First-principles data

ordered CdS0.5Se0.5 in Cm, no. 8 was studied in HSE06@PBE, where its calculated electronic band gap equals 1.6 eV.
Experiment gives YN (Fm-3m) a band gap of 1.5 eV. rock-salt YN in Fm-3m was studied in GW (G0W0@PBE), where its calculated electronic band gap equals 0.6 eV.
NiCo3GeSi3 in Pm, no. 6 was studied in DFT-PBE, where its calculated electronic band gap equals 0.0 eV.
SnAgPtMn in F-43m, no. 216 (with the lattice vectors of MnPtAgGe) was studied in PW91, where its calculated electronic band gap equals 0.0 eV.
Within DFT (LDA), PbCdAsCl in P3m1, no. 156 (3 GPa) is found to have a calculated electronic band gap of 0.0 eV.
TiSiO4 (titanium orthosilicate) in P2, no. 3 was studied in PBEsol0, where its calculated electronic band gap equals 6.3 eV.
ordered Hf0.5Zr0.5O2 in P-4m2, no. 115 (uniaxially strained by +3.6% along [001], zero transverse strain) was studied in SCAN, where its calculated electronic band gap equals 5.0 eV.
Within DFT-PBEsol, AlGaSc2O6 in R3, no. 146 is found to have a calculated electronic band gap of 4.4 eV.